DFT results

Q: What does r2SCAN give for a Sb atom occupying a Si lattice site in Li4Pt3Si (space group R32) (1-in-4 replacement)?
A: The density of states within about 0.4 eV of the Fermi energy is 0.253 states/eV per atom.

Q: What does PBEsol give for an Au atom occupying a Cu lattice site in CoCu2Al4 (space group C2/m) (1-in-10 replacement)?
A: The density of states within about 0.4 eV of the Fermi energy is 0.550 states/eV per atom.

Q: What does HSE06 give for a neutral Sc vacancy in ScCu2O4 (space group I41/a) (calculated in a cell of 28 atoms)?
A: The density of states within about 0.4 eV of the Fermi energy is 0.083 states/eV per atom, the spin polarisation near the Fermi level is 84.85 %, the total spin moment per cell is 1 μB and the maximum atom-resolved spin moment is 0.344 μB.

Task: estimate the LDA+SOC result for Y substituting for Th in ThOs2 (space group Fd-3m) (25% Y).
Answer: density of states within about 0.4 eV of the Fermi energy 0.974 states/eV per atom

Q: What does N12 give for Ni8Sn2Sb (space group Immm)?
A: The density of states within about 0.4 eV of the Fermi energy is 0.746 states/eV per atom.

Q: What does OFR2 give for an Ag atom occupying a W lattice site in MnP-type tungsten phosphide (space group Pnma) (1-in-16 replacement)?
A: The density of states within about 0.4 eV of the Fermi energy is 0.472 states/eV per atom.

Task: estimate the LDA result for Pd3NiGa4 (space group R3).
Answer: density of states within about 0.4 eV of the Fermi energy 0.322 states/eV per atom

Q: What does HSE06 give for a Ru atom occupying a Mo lattice site in Ti4MoC4N (space group R-3m) (1-in-4 replacement) (remark: doubtful: the cell isn't fully relaxed)?
A: The density of states within about 0.4 eV of the Fermi energy is 0.202 states/eV per atom.

Q: What does LDA give for a P atom occupying a N lattice site (site 2 of 5) in Hf4Ti3C2N5 (space group R3m) (dopant: P, 20%)?
A: The density of states within about 0.4 eV of the Fermi energy is 0.330 states/eV per atom.

Q: What does r²SCAN+SOC give for Nb5Ir7 (space group Pmm2)?
A: The density of states within about 0.4 eV of the Fermi energy is 0.787 states/eV per atom.

Q: What does PBEsol give for a neutral Ti vacancy in Zr2Ti2VC5 (space group R-3m) (calculated in a cell of 40 atoms)?
A: The density of states within about 0.4 eV of the Fermi energy is 0.299 states/eV per atom.

Task: estimate the HSE06 result for Zr substituting for Sr (14-fold site) in Sr5As3 (space group P63/mcm) (1 in 30).
Answer: density of states within about 0.4 eV of the Fermi energy 0.254 states/eV per atom

Q: What does PBEsol give for a Fe atom occupying a Cu lattice site (11-fold site) in MgYSc2Cu4 (space group R-3m) (1-in-16 replacement)?
A: The density of states within about 0.4 eV of the Fermi energy is 0.664 states/eV per atom.

Task: estimate the r²SCAN+D3(BJ) result for TaMo3Se8 (space group P-6m2).
Answer: density of states within about 0.4 eV of the Fermi energy 0.200 states/eV per atom

Q: What does r2SCAN give for Ti4AgIn3 (space group I4/mmm)?
A: The density of states within about 0.4 eV of the Fermi energy is 0.955 states/eV per atom.

Task: estimate the HSE06 result for a neutral Ta vacancy in TaNbIn (space group I4mm) (calculated in a cell of 27 atoms).
Answer: density of states within about 0.4 eV of the Fermi energy 0.563 states/eV per atom

Q: What does r2SCAN give for La2ScPdO6 (space group C2/m) (remark: doubtful: the average over energy may be far from the value at the Fermi level itself, and can even change the other way)?
A: The density of states within about 0.4 eV of the Fermi energy is 0.248 states/eV per atom.

Q: What does r²SCAN+SOC give for a neutral Ca-on-Ga antisite defect (4-fold site) in CaAuZnGa2 (space group Imm2) (calculated in a cell of 25 atoms)?
A: The density of states within about 0.4 eV of the Fermi energy is 0.374 states/eV per atom.

Q: What does r2SCAN give for a Zr atom occupying an Y lattice site (site 1 of 3) in Y7Rh3 (space group P63mc) (1-in-28 replacement)?
A: The density of states within about 0.4 eV of the Fermi energy is 1.057 states/eV per atom.

Q: What does HSE06 give for Ag substituting for Zn (site 2 of 3) in Sr2AuZn4Sn3 (space group C222) (1 in 12)?
A: The density of states within about 0.4 eV of the Fermi energy is 0.284 states/eV per atom.

Task: estimate the HISS result for a neutral Hf vacancy in Hf3Ta2Ga3 (space group P-31m) (calculated in a cell of 48 atoms).
Answer: density of states within about 0.4 eV of the Fermi energy 0.432 states/eV per atom

Task: estimate the HISS result for a neutral Ti-on-Al antisite defect in Ti2ZnAl (space group P4/mmm) (calculated in a cell of 32 atoms).
Answer: density of states within about 0.4 eV of the Fermi energy 0.682 states/eV per atom

Q: What does HSE06 give for a Fe atom occupying an Al lattice site in tetragonal Pt3Al (space group P4/mbm) (1-in-8 replacement)?
A: The density of states within about 0.4 eV of the Fermi energy is 0.423 states/eV per atom, the spin polarisation near the Fermi level is -2.16 %, the total spin moment per cell is 5.843 μB and the maximum atom-resolved spin moment is 3.891 μB.

Q: What does HSE12s give for CoNi2Sn4 (space group R-3m)?
A: The density of states within about 0.4 eV of the Fermi energy is 0.392 states/eV per atom.

Q: What does r2SCAN give for NbVNi6 (space group P-6m2)?
A: The density of states within about 0.4 eV of the Fermi energy is 0.728 states/eV per atom, the Hill-averaged shear modulus G_H is 101.1 GPa, the polycrystalline Young's modulus (Hill) is 265.0 GPa, the enthalpy of mixing ΔH_mix from the P63/mmc end members VNi3 and NbNi3 is 15.00 meV per atom, the Hill-averaged Poisson ratio is 0.311 and the longitudinal sound speed in the polycrystalline material is 6.404 km s⁻¹.

Task: estimate the PBEsol result for a N atom occupying a Ge lattice site (site 3 of 6) in Sn3Ge3Si (space group Cm) (dopant: N, 16.7%).
Answer: density of states within about 0.4 eV of the Fermi energy 0.190 states/eV per atom

Task: estimate the WC result for a neutral Sn vacancy (next to 1 Ge and 3 Sn) in Sn5SiGe6 (space group P1) (calculated in a cell of 24 atoms).
Answer: density of states within about 0.4 eV of the Fermi energy 0.268 states/eV per atom

Task: estimate the r²SCAN+SOC result for a Zr atom occupying a Sc lattice site in Sc2Rh5B2Ge (space group P4/mbm) (1-in-8 replacement).
Answer: density of states within about 0.4 eV of the Fermi energy 0.256 states/eV per atom

Task: estimate the WC result for a W atom occupying a Sc lattice site (site 1 of 3) in Sc7P3 (space group P63mc) (1-in-28 replacement).
Answer: density of states within about 0.4 eV of the Fermi energy 0.957 states/eV per atom

Q: What does MGGAC give for Y5Rh2Au (space group Fmmm)?
A: The density of states within about 0.4 eV of the Fermi energy is 0.836 states/eV per atom.

Q: What does AM05 give for a Cu atom occupying a Co lattice site in Co2AlSi2 (space group P-3m1) (1-in-12 replacement)?
A: The density of states within about 0.4 eV of the Fermi energy is 0.275 states/eV per atom.

Q: What does WC give for Sr2As3P3 (space group Cm)?
A: The density of states within about 0.4 eV of the Fermi energy is 0.103 states/eV per atom.